HSE06 run on monoclinic ZrO2 (P21/c), Ge on Zr's site next to Nb on Zr's site, charge 0, spin 1/2, about C1 symmetry, nucleus: O with 1 Ge at 1.84 Å and 2 Zr at 2.12 to 2.16 Å, 1.84 Å from the atom with the most spin (remark: this charge is never the stable one) finished: isotropic ¹⁷O hyperfine coupling a = -67.5 MHz, axial ¹⁷O hyperfine coupling b (A∥ = a + 2b) = -13.4 MHz, quadrupole coupling eQVzz/h of ¹⁷O = -4.64 MHz, field-gradient asymmetry η = 0.38, net spin on the atom (in its Voronoi cell) = 0.082 electrons, net s spin on the atom (in its PAW sphere) = 0.008 electrons
r²SCAN on HSE06 geometries run on corundum (Al2O3), F_O-Ge_Al associate, charge +1, spin 1/2, about C1 symmetry, nucleus: O with 3 Al at 1.86 to 1.98 Å and 1 Ge at 2.09 Å, 2.09 Å from the atom with the most spin (remark: this charge is never the stable one; in a test radical the isotropic part was over 25% off the all-electron value) finished: isotropic ¹⁷O hyperfine coupling a = -59.2 MHz, axial ¹⁷O hyperfine coupling b (A∥ = a + 2b) = -13.7 MHz
DD-PBE0 on HSE06 geometries run on m-HfO2, Os_Hf, charge +3, spin 1/2, about C1 symmetry, nucleus: O with 1 Os at 1.83 Å and 2 Hf at 2.27 to 2.28 Å, 1.83 Å from the atom with the most spin finished: isotropic ¹⁷O hyperfine coupling a = 0.67 MHz, axial ¹⁷O hyperfine coupling b (A∥ = a + 2b) = -13.0 MHz, quadrupole coupling eQVzz/h of ¹⁷O = 6.23 MHz, net spin on the atom (in its Voronoi cell) = 0.025 electrons
HSE06 run on rutile TiO2, Os_Ti, charge +2, spin 1, about C2h symmetry, nucleus: O with 1 Os at 1.95 Å and 2 Ti at 2.00 to 2.01 Å, 1.95 Å from the atom with the most spin, mean of 2 alike finished: isotropic ¹⁷O hyperfine coupling a = -4.05 MHz, axial ¹⁷O hyperfine coupling b (A∥ = a + 2b) = 6.04 MHz, quadrupole coupling eQVzz/h of ¹⁷O = -3.92 MHz, field-gradient asymmetry η = 0.76, net spin on the atom (in its Voronoi cell) = 0.139 electrons, net s spin on the atom (in its PAW sphere) = 0.002 electrons
HSE06 run on HfZrO4 (Pc, No. 7), C_O-Ta_Hf associate, polar orthorhombic phase, Hf and Zr in alternate (001) planes, charge 0, spin 1/2, on the O site with 2 Hf and 1 Zr at a mean 2.11 Å, about C1 symmetry, nucleus: O with 2 Zr at 2.03 to 2.15 Å and 1 Hf at 2.12 Å, 2.91 Å from the atom with the most spin (remark: this charge is never the stable one) finished: isotropic ¹⁷O hyperfine coupling a = -9.23 MHz, axial ¹⁷O hyperfine coupling b (A∥ = a + 2b) = -3.19 MHz, quadrupole coupling eQVzz/h of ¹⁷O = 1.60 MHz, field-gradient asymmetry η = 0.83, net spin on the atom (in its Voronoi cell) = 0.020 electrons, net s spin on the atom (in its PAW sphere) = 0.001 electrons
HSE06 run on cubic In2O3, Mg_In-Zn_In associate, charge -1, spin 1/2, on the In site with 6 O at a mean 2.18 Å and the In site with 6 O at a mean 2.19 Å, about C1 symmetry, nucleus: O with 4 In at 2.15 to 2.25 Å, 2.71 Å from the atom with the most spin (remark: this charge is never the stable one) finished: isotropic ¹⁷O hyperfine coupling a = -8.14 MHz, axial ¹⁷O hyperfine coupling b (A∥ = a + 2b) = -9.32 MHz, quadrupole coupling eQVzz/h of ¹⁷O = -1.08 MHz, field-gradient asymmetry η = 0.75, net spin on the atom (in its Voronoi cell) = 0.050 electrons, net s spin on the atom (in its PAW sphere) = 0.001 electrons
DD-PBE0 on HSE06 geometries run on B1 MgO, Sc_Mg-V_Mg associate, charge +2, spin 3/2, about C2v symmetry, nucleus: O with 6 Mg at 2.08 to 2.13 Å, 2.95 Å from the atom with the most spin, mean of 4 alike finished: isotropic ¹⁷O hyperfine coupling a = -0.49 MHz, axial ¹⁷O hyperfine coupling b (A∥ = a + 2b) = -1.17 MHz, quadrupole coupling eQVzz/h of ¹⁷O = -0.50 MHz, net spin on the atom (in its Voronoi cell) = 0.018 electrons
HSE06 run on ZrSiO4 (I41/amd, No. 141), F_O-V_O associate, charge -2, spin 1/2, about Cs symmetry, nucleus: O with 1 Si at 1.63 Å and 2 Zr at 2.06 to 2.34 Å, 2.34 Å from the atom with the most spin, mean of 2 alike finished: isotropic ¹⁷O hyperfine coupling a = -0.58 MHz, axial ¹⁷O hyperfine coupling b (A∥ = a + 2b) = -2.21 MHz, quadrupole coupling eQVzz/h of ¹⁷O = -3.47 MHz, field-gradient asymmetry η = 0.68, net spin on the atom (in its Voronoi cell) = 0.020 electrons, net p spin on the atom (in its PAW sphere) = 0.006 electrons
HSE06 run on rutile GeO2 (P42/mnm, No. 136), Al_Ge-Si_Ge associate, charge 0, spin 1/2, about Cs symmetry, nucleus: O with 1 Si at 1.78 Å and 2 Ge at 1.89 to 1.95 Å, 2.54 Å from the atom with the most spin, mean of 2 alike finished: isotropic ¹⁷O hyperfine coupling a = -3.21 MHz, axial ¹⁷O hyperfine coupling b (A∥ = a + 2b) = -5.52 MHz, quadrupole coupling eQVzz/h of ¹⁷O = 6.96 MHz, field-gradient asymmetry η = 0.03, net spin on the atom (in its Voronoi cell) = 0.028 electrons, net s spin on the atom (in its PAW sphere) = 0.001 electrons
r²SCAN on HSE06 geometries run on low quartz (SiO2), C_Si-Zr_Si associate, charge -1, spin 1/2, about C1 symmetry, nucleus: O with 1 C at 1.37 Å and 1 Si at 1.62 Å, 1.37 Å from the atom with the most spin (remark: a lower, rearranged state exists; in a test radical the isotropic part was over 25% off the all-electron value) finished: isotropic ¹⁷O hyperfine coupling a = -12.3 MHz, axial ¹⁷O hyperfine coupling b (A∥ = a + 2b) = -15.3 MHz
HSE06 run on zincite (ZnO), Na_Zn-V_O associate, charge 0, spin 1/2, about Cs symmetry, nucleus: O with 4 Zn at 1.93 to 2.01 Å, 4.6 Å from the atom with the most spin (remark: this charge is never the stable one) finished: isotropic ¹⁷O hyperfine coupling a = -14.7 MHz, axial ¹⁷O hyperfine coupling b (A∥ = a + 2b) = -3.45 MHz, quadrupole coupling eQVzz/h of ¹⁷O = -1.00 MHz, field-gradient asymmetry η = 0.02, net spin on the atom (in its Voronoi cell) = 0.021 electrons, net s spin on the atom (in its PAW sphere) = 0.002 electrons
r²SCAN on HSE06 geometries run on β-Ga2O3, Au_Ga, charge +1, spin 1/2, on the Ga site with 6 O at a mean 2.00 Å, about C1 symmetry, nucleus: O with 3 Ga at 1.92 to 2.15 Å and 1 Au at 2.03 Å, 2.03 Å from the atom with the most spin (remark: in a test radical the isotropic part was over 25% off the all-electron value) finished: isotropic ¹⁷O hyperfine coupling a = -14.8 MHz, axial ¹⁷O hyperfine coupling b (A∥ = a + 2b) = -5.37 MHz